Calculated properties

ωB97M-V/SMD//B3LYP-D4 with no outer waters gives [Cr(NH3)2(OH)(H2O)3]2+ in water (oct., spin mult. 4) an E(HOMO) of -10.141 eV, an energy of the lowest unoccupied molecular orbital (which may be diffuse) of 0.406 eV, a continuum solvation free energy ΔG_solv of -926.6 kJ mol⁻¹ and a μ about the COM of 6.84 D.

ωB97M-V/SMD//B3LYP-D4 with no outer waters predicts that aqueous [Au(NH3)2]⁺ (linear, singlet) has an E(HOMO) of -9.943 eV, an energy of the lowest unoccupied molecular orbital (which may be diffuse) of 1.003 eV, a continuum solvation free energy ΔG_solv of -253.9 kJ mol⁻¹ and a μ about the COM of 0.01 D.

ωB97M-V/SMD//B3LYP-D4 with no outer waters predicts that the neutral complex [Ru(NO3)(OH)(H2O)4] in water (octahedral, singlet, ligand bound by 1 O; ligand, in any protonation state: nitrate) has an E(HOMO) of -7.351 eV, an energy of the lowest unoccupied molecular orbital (which may be diffuse) of 0.575 eV, a continuum solvation free energy ΔG_solv of -170.5 kJ mol⁻¹ and a magnitude of the dipole moment of 8.93 D.

ωB97M-V/SMD//B3LYP-D4 with no outer waters predicts that the aqueous species SnCl(OH)5²⁻ (singlet with an octahedral ligand arrangement) has an E(HOMO) of -9.686 eV, an energy of the lowest unoccupied molecular orbital (which may be diffuse) of 0.526 eV, a continuum solvation free energy ΔG_solv of -867.7 kJ mol⁻¹ and a μ about the COM of 1.74 D.

ωB97M-V/SMD//B3LYP-D4 with no outer waters gives [Cu(NH3)2(H2O)4]2+ in water (octahedral, S = 1/2) an E(HOMO) of -10.718 eV, an energy of the lowest unoccupied molecular orbital (which may be diffuse) of -0.695 eV, a continuum solvation free energy ΔG_solv of -882.1 kJ mol⁻¹ and a μ about the COM of 5.89 D.

ωB97M-V/SMD//B3LYP-D4 with no outer waters gives the aqueous species Ge(OH)6²⁻ (singlet with an octahedral ligand arrangement) an E(HOMO) of -9.726 eV, an energy of the lowest unoccupied molecular orbital (which may be diffuse) of 0.835 eV, a continuum solvation free energy ΔG_solv of -951.3 kJ mol⁻¹ and a μ about the COM of 0.03 D.

ωB97M-V/SMD//B3LYP-D4 with no outer waters gives aqueous [Ge(OH)3]⁻ (trigonal pyramidal, singlet) an E(HOMO) of -7.927 eV, an energy of the lowest unoccupied molecular orbital (which may be diffuse) of 1.351 eV, a continuum solvation free energy ΔG_solv of -306.7 kJ mol⁻¹ and a μ about the COM of 6.01 D.

ωB97M-V/SMD//B3LYP-D4 with no outer waters predicts that [CoF5(OH)]³⁻(aq) (octahedron, 2S+1 = 5) (remark: a species may have a lower form) has an E(HOMO) of -9.704 eV, an energy of the lowest unoccupied molecular orbital (which may be diffuse) of -0.150 eV, a continuum solvation free energy ΔG_solv of -1928.6 kJ mol⁻¹ and a μ about the COM of 1.95 D.

ωB97M-V/SMD//B3LYP-D4 with no outer waters gives the aqueous species MoO3Cl2(H2O)²⁻ (singlet state, distorted octahedral geometry) an E(HOMO) of -9.082 eV, an energy of the lowest unoccupied molecular orbital (which may be diffuse) of 0.590 eV, a continuum solvation free energy ΔG_solv of -815.2 kJ mol⁻¹ and a μ about the COM of 5.36 D.

ωB97M-V/SMD//B3LYP-D4 with no outer waters predicts that aqueous [NiCl2(H2O)4]⁺ (octahedral, doublet) (remark: spin-contaminated) has an E(HOMO) of -10.432 eV, an energy of the lowest unoccupied molecular orbital (which may be diffuse) of -3.133 eV, a continuum solvation free energy ΔG_solv of -324.1 kJ mol⁻¹ and a μ about the COM of 10.25 D.

ωB97M-V/SMD//B3LYP-D4 with no outer waters gives the neutral complex [TaO(C2HO4)(C2O4)(H2O)2] in water (pentagonal bipyramidal, singlet, ligand bound by 4 carboxyl O, protonated at carboxyl O; ligand, in any protonation state: oxalate) an E(HOMO) of -10.386 eV, an energy of the lowest unoccupied molecular orbital (which may be diffuse) of -0.176 eV, a continuum solvation free energy ΔG_solv of -290.9 kJ mol⁻¹ and a magnitude of the dipole moment of 25.42 D.

ωB97M-V/SMD//B3LYP-D4 with no outer waters gives [TaOF3(OH)(H2O)]⁻ dissolved in water (singlet state, distorted octahedral geometry) an E(HOMO) of -10.812 eV, an energy of the lowest unoccupied molecular orbital (which may be diffuse) of 0.832 eV, a continuum solvation free energy ΔG_solv of -327.1 kJ mol⁻¹ and a μ about the COM of 10.94 D.

ωB97M-V/SMD//B3LYP-D4 with no outer waters gives aqueous [Cd(OH)(H2O)5]⁺ (octahedral, singlet) an E(HOMO) of -10.092 eV, an energy of the lowest unoccupied molecular orbital (which may be diffuse) of 0.321 eV, a continuum solvation free energy ΔG_solv of -398.5 kJ mol⁻¹ and a μ about the COM of 12.52 D.

ωB97M-V/SMD//B3LYP-D4 with no outer waters predicts that aqueous [VO2(C6H5O2)(OH)]⁻ (tetrahedral, singlet, ligand bound by 1 phenolic O, protonated at phenolic O; ligand, in any protonation state: catecholate) has an E(HOMO) of -8.162 eV, an energy of the lowest unoccupied molecular orbital (which may be diffuse) of 0.602 eV, a continuum solvation free energy ΔG_solv of -248.8 kJ mol⁻¹ and a μ about the COM of 8.44 D.

ωB97M-V/SMD//B3LYP-D4 with no outer waters predicts that Ni(C2H7O7P2)(H2O)5⁺ (aq) (octahedral, triplet, ligand bound by 1 phosphoryl O, protonated at alcohol O and phosphoryl O ×3; ligand, in any protonation state: 1-hydroxyethane-1,1-diphosphonate) has an E(HOMO) of -10.136 eV, an energy of the lowest unoccupied molecular orbital (which may be diffuse) of 0.467 eV, a continuum solvation free energy ΔG_solv of -423.1 kJ mol⁻¹ and a μ about the COM of 20.80 D.

ωB97M-V/SMD//B3LYP-D4 with no outer waters gives [Ga(NO2)(H2O)5]2+ in water (octahedral, singlet, ligand bound by 1 O; ligand, in any protonation state: nitrite) an E(HOMO) of -10.164 eV, an energy of the lowest unoccupied molecular orbital (which may be diffuse) of 0.198 eV, a continuum solvation free energy ΔG_solv of -1077.5 kJ mol⁻¹ and a μ about the COM of 20.74 D.

ωB97M-V/SMD//B3LYP-D4 with no outer waters gives [Ga(C2H3O2)(H2O)5]2+ in water (octahedral, singlet, ligand bound by 1 carboxyl O; ligand, in any protonation state: acetate) an E(HOMO) of -10.883 eV, an energy of the lowest unoccupied molecular orbital (which may be diffuse) of 0.236 eV, a continuum solvation free energy ΔG_solv of -949.3 kJ mol⁻¹ and a μ about the COM of 11.11 D.

ωB97M-V/SMD//B3LYP-D4 with no outer waters predicts that the aqueous species HfF5(OH)²⁻ (singlet with an octahedral ligand arrangement) has an E(HOMO) of -10.523 eV, an energy of the lowest unoccupied molecular orbital (which may be diffuse) of 0.982 eV, a continuum solvation free energy ΔG_solv of -835.9 kJ mol⁻¹ and a μ about the COM of 2.41 D.

ωB97M-V/SMD//B3LYP-D4 with no outer waters gives the neutral complex [NbF5(H2O)2] in water (pentagonal bipyramid, spin multiplicity 1) an E(HOMO) of -12.883 eV, an energy of the lowest unoccupied molecular orbital (which may be diffuse) of -0.585 eV, a continuum solvation free energy ΔG_solv of -95.7 kJ mol⁻¹ and a magnitude of the dipole moment of 5.91 D.

ωB97M-V/SMD//B3LYP-D4 with no outer waters gives CoBr(H2O)5⁺ (aq) (oct., spin mult. 4) an E(HOMO) of -9.234 eV, an energy of the lowest unoccupied molecular orbital (which may be diffuse) of 0.425 eV, a continuum solvation free energy ΔG_solv of -370.6 kJ mol⁻¹ and a μ about the COM of 14.82 D.

ωB97M-V/SMD//B3LYP-D4 with no outer waters gives the neutral complex [Fe(C3H2O4)(OH)(H2O)3] in water (octahedral, sextet, ligand bound by 2 carboxyl O; ligand, in any protonation state: malonate) an E(HOMO) of -10.003 eV, an energy of the lowest unoccupied molecular orbital (which may be diffuse) of -0.880 eV, a continuum solvation free energy ΔG_solv of -278.6 kJ mol⁻¹ and a magnitude of the dipole moment of 23.26 D.

ωB97M-V/SMD//B3LYP-D4 with no outer waters gives [Fe(NO2)(H2O)5]2+ in water (pentagonal bipyramidal, sextet, ligand bound by 2 O; ligand, in any protonation state: nitrite) an E(HOMO) of -10.848 eV, an energy of the lowest unoccupied molecular orbital (which may be diffuse) of -2.268 eV, a continuum solvation free energy ΔG_solv of -995.5 kJ mol⁻¹ and a μ about the COM of 16.60 D.

ωB97M-V/SMD//B3LYP-D4 with no outer waters predicts that the [Ir(NH3)3(H2O)3]⁴⁺ ion in water (octahedral, S = 1/2) has an E(HOMO) of -12.523 eV, an energy of the lowest unoccupied molecular orbital (which may be diffuse) of -4.190 eV, a continuum solvation free energy ΔG_solv of -3370.9 kJ mol⁻¹ and a μ about the COM of 1.19 D.

ωB97M-V/SMD//B3LYP-D4 with no outer waters gives the neutral complex [Fe(C6H4O2)(OH)(H2O)3] in water (distorted octahedral, sextet, ligand bound by 2 phenolic O; ligand, in any protonation state: catecholate) an E(HOMO) of -7.459 eV, an energy of the lowest unoccupied molecular orbital (which may be diffuse) of -0.627 eV, a continuum solvation free energy ΔG_solv of -202.2 kJ mol⁻¹ and a magnitude of the dipole moment of 16.82 D.

ωB97M-V/SMD//B3LYP-D4 with no outer waters predicts that [Pb(C2H3N3)(H2O)5]2+ in water (distorted pentagonal pyramidal, singlet, ligand bound by 1 ring N, protonated at ring N; ligand, in any protonation state: 1,2,4-triazole) has an E(HOMO) of -10.577 eV, an energy of the lowest unoccupied molecular orbital (which may be diffuse) of 0.497 eV, a continuum solvation free energy ΔG_solv of -852.4 kJ mol⁻¹ and a μ about the COM of 5.82 D.

ωB97M-V/SMD//B3LYP-D4 with no outer waters predicts that aqueous [MoO(O2)3]²⁻ (roughly pentagonal bipyramidal, singlet, ligand bound by 6 O; ligand, in any protonation state: peroxide) has an E(HOMO) of -8.793 eV, an energy of the lowest unoccupied molecular orbital (which may be diffuse) of 0.494 eV, a continuum solvation free energy ΔG_solv of -867.1 kJ mol⁻¹ and a μ about the COM of 2.60 D.

ωB97M-V/SMD//B3LYP-D4 with no outer waters predicts that [TaOCl(OH)3(H2O)]⁻ dissolved in water (singlet state, distorted octahedral geometry) has an E(HOMO) of -9.734 eV, an energy of the lowest unoccupied molecular orbital (which may be diffuse) of 0.727 eV, a continuum solvation free energy ΔG_solv of -312.8 kJ mol⁻¹ and a μ about the COM of 8.04 D.

ωB97M-V/SMD//B3LYP-D4 with no outer waters gives [Zr(NH3)(OH)2(H2O)5]2+ in water (dodecahedral geometry, singlet state) an E(HOMO) of -10.899 eV, an energy of the lowest unoccupied molecular orbital (which may be diffuse) of 0.357 eV, a continuum solvation free energy ΔG_solv of -957.7 kJ mol⁻¹ and a μ about the COM of 13.72 D.

ωB97M-V/SMD//B3LYP-D4 with no outer waters gives aqueous [Ru(C3H4N2)(OH)(H2O)4]²⁺ (octahedral, doublet, ligand bound by 1 ring N, protonated at ring N; ligand, in any protonation state: imidazole) an E(HOMO) of -9.299 eV, an energy of the lowest unoccupied molecular orbital (which may be diffuse) of -0.718 eV, a continuum solvation free energy ΔG_solv of -868.0 kJ mol⁻¹ and a μ about the COM of 5.69 D.

ωB97M-V/SMD//B3LYP-D4 with no outer waters gives the neutral complex [Ni(C2O4)(H2O)4] in water (octahedral, triplet, ligand bound by 2 carboxyl O; ligand, in any protonation state: oxalate) an E(HOMO) of -9.578 eV, an energy of the lowest unoccupied molecular orbital (which may be diffuse) of 0.570 eV, a continuum solvation free energy ΔG_solv of -300.3 kJ mol⁻¹ and a magnitude of the dipole moment of 22.74 D.

ωB97M-V/SMD//B3LYP-D4 with no outer waters predicts that the neutral complex [SnF2(H2O)] in water (distorted trigonal pyramidal, singlet) has an E(HOMO) of -9.903 eV, an energy of the lowest unoccupied molecular orbital (which may be diffuse) of 0.668 eV, a continuum solvation free energy ΔG_solv of -112.9 kJ mol⁻¹ and a magnitude of the dipole moment of 9.49 D.

ωB97M-V/SMD//B3LYP-D4 with no outer waters predicts that the neutral complex [AuI(H2O)] in water (linear complex, total spin 0) has an E(HOMO) of -8.926 eV, an energy of the lowest unoccupied molecular orbital (which may be diffuse) of 0.386 eV, a continuum solvation free energy ΔG_solv of -74.7 kJ mol⁻¹ and a magnitude of the dipole moment of 10.41 D.